Computed values

When the F-loss channel forming SiF(OSiH3)⁻ in DEA to gaseous SiF2(OSiH3) is calculated with r²SCAN-D4//ωB97X-D3(BJ) (remark: not checked against measurements), the minimum energy thermochemically required for the reaction at 0 K is 4.38 eV.
When (CH3)3CNH2* → CH3C(CH2)(CH3)NH2* + H* on Mo(110) precovered with 3.6 PF3/nm² (slab area 1.12 × 10⁻¹⁴ cm² per cell) is calculated with rev-vdW-DF2, the transition-state C–H bond length for the bond being broken is 1.56 angstrom, the magnitude of the imaginary vibrational wavenumber at the saddle point, slab kept rigid is 1046 cm^-1, the net QTAIM charge on the adsorbate in the transition state is -0.18 e and the ΔZPE‡ (forward) is -0.16 eV.
When interstitial phosphorus in HfSiO4 (space group I4_1/amd, tetragonal) is calculated with DD-RSH-CAM (remark: a lower state may be missing; a further charge may be stable; the carriers may be the host's own; a charge may not be stable; this method missed its lab check), the lower end of the stable charge-state range is -5 e.
When the reaction [C6H5N]H* + HfCl4 → [C6H5N]HfCl3* + HCl at a full inhibitor layer of aniline (bound by aniline → C6H6N* + H*; 1.4 per nm²) on amorphous SiO2 dried to 1.4 free OH per nm², with strained Si atoms exposed (lateral cell area 1.45 nm², under 10 Pa of gas) is calculated with transition-state theory on optB88-vdW//r²SCAN+rVV10 (remark: not checked against measurements; from a constrained structure, not a true saddle; one patch of a glass that a learned potential made; the slab has a lower form; with estimated vibrations), the log10 of the forward rate constant from the adsorbed state (s⁻¹) at 250 °C is -0.8.
We ran r²SCAN+rVV10 on ferroelectric t-PbTiO3(001) (P4mm) between (001)-oriented palladium plates with no voltage across them (16 cation planes thick, ending in TiO2 below and PbO above, fcc Pd strained to fit the film, abrupt single-domain model, polarized away from the top interface) (remark: not checked against measurements; carriers spilled into the film in r2SCAN+rVV10, so barriers and fields reflect a pinned band edge, not the interface) and found that its zero-field out-of-plane polarisation of the structure at the centre of the film is 50.7 μC/cm2 and its electric displacement D at the film center is 47.9 μC/cm2.
We ran DFT (r2SCAN) on an O atom (bonded to 2 In and 1 Ga; 3.59 Å from the defect) at an O vacancy (charge +2; the missing O was bonded to 2 In and 1 Ga; nearest metals In at 2.1 Å, In at 2.7 Å, Ga at 3.0 Å, Ga at 3.1 Å and Ga at 3.2 Å) in non-crystalline In-Ga oxide of metal composition In:Ga = 1:1 (remark: such values missed their lab check; a learned potential made the glass; includes a lasting rearrangement of the glass) and found that its nuclear quadrupole coupling constant C_Q of ¹⁷O is 5.81 MHz and its asymmetry parameter of the nuclear quadrupole interaction is 0.47.
When the formation of IrH2Cl(CO)3 from IrCl(CO)3 and H2 by gas-phase oxidative addition is calculated with PW6B95-D3(BJ)//ωB97X-D3(BJ) (remark: the same calculation in ωB97M-V missed its lab check on activation energies), the Δ‡H at 298 K (singlet PES, referenced to separated reactants) is 58.7 kJ mol⁻¹.
When the gas-phase dissociative electron attachment e⁻ + HfCp2(OH) → HfCp2⁻ + OH is calculated with ωB97M-V//ωB97X-D3(BJ) (remark: not checked against measurements), the minimum energy thermochemically required for the reaction at 0 K is 5.47 eV.
We ran r²SCAN+rVV10 on a vacuum-separated HfO2 (110) slab containing 3 cation planes and constructed from the cubic structure (space group Fm-3m) (clean slab with symmetry constraints) (remark: not checked against measurements; keeps its phase only while its symmetry is held) and found that its mean interplanar spacing of cation planes 1 and 2 over both film surfaces, indexed from each surface inwards is 1.618 angstrom.
We ran hybrid DFT (HSE06) on an O vacancy with an extra NH near the interface between amorphous InGaZnO4 and its amorphous SiO2 overlayer (structural model 2) (3.2 Å into the a-InGaZnO4 from interface 1) (remark: one site in one model; a nearby site is lower; a lower state of another sort isn't counted; a lower structure may be missing; the passivant doesn't stay bonded at the defect; not checked against measurements) and found that its E_bind relative to a free NH radical (EF = EV + Eg/2 in amorphous InGaZnO4, positive if exothermic) is 3.37 eV.
We ran r²SCAN-D4//ωB97X-D3(BJ) on the gas-phase dissociative electron attachment e⁻ + Hf(OMe)3(SMe) → Hf(OMe)3⁻ + SMe (remark: not checked against measurements) and found that its minimum energy thermochemically required for the reaction at 0 K is 3.54 eV.
When cleavage of adsorbed cyclo[CH(SiCl2)CHCHCHCH] into adsorbed cyclopentadienyl and adsorbed SiCl2 on the Si-terminated TaSi2(10-12) surface is calculated with rev-vdW-DF2 (remark: this method missed its lab check; no saddle was found on the path), the top of the proposed energy profile, referenced to the adsorbed reactant is 0.94 eV.
When the (313) twin boundary of C54-type TiSi2 (in the a<b<c setting) is calculated with RPBE (remark: not checked against measurements), the work of separation is 2.07 J/m².
When a free-standing (100) film of 8 cation layers cut from cubic (fluorite, Fm-3m) CeO2 (bare) is calculated with r²SCAN+rVV10 (remark: not checked against measurements), the surface stress f along the 5.43 Å cell axis (f > 0 for tension) is 1.53 N/m, the surface stress component perpendicular to the 5.43 Å axis (positive in tension) is 1.53 N/m and the magnitude of the surface shear stress along the 5.43 Å cell edge is 4.09 N/m.
When an O atom (neighbours In at 2.08 Å (which has 4 O), In at 2.10 Å (6 O), In at 2.11 Å (5 O), In at 2.23 Å (6 O); 2.82 Å from the defect) at an O vacancy (charge +2; the missing O was bonded to 4 In; nearest metals In at 2.4 Å, In at 2.6 Å, In at 2.6 Å, In at 2.7 Å and Ga at 3.8 Å) in amorphous indium gallium zinc oxide with an atomic ratio of In:Ga:Zn = 3:2:1 is calculated with r²SCAN ΔSCF (remark: not checked against measurements; a learned potential made the glass; without the cell's charged background, about 0.2 eV higher per unit of positive charge), the ΔEB(O 1s) with respect to the pristine-film O average is 0.01 eV.
When a Ga atom (neighbours O at 1.92, 1.96, 1.97, 2.09, 2.14 and 2.17 Å; nearest metal Ga at 3.08 Å; 4.97 Å from the defect) at interstitial H (charge 0; as a hydroxyl; nearest metals Ga at 2.4 Å, Ga at 2.6 Å, Ga at 2.6 Å, Ga at 3.2 Å and Ga at 3.2 Å) in amorphous Ga2O3 is calculated with LAK on r²SCAN geometries (remark: a learned potential made the glass; this form is never the stable one in HSE06), the spin-up minus spin-down s-electron count in the atomic PAW sphere is 0.011 electrons, the p-electron spin moment of the atom within its PAW sphere is 0.006 electrons and the d-projected spin population within the atomic PAW sphere is 0.001 electrons.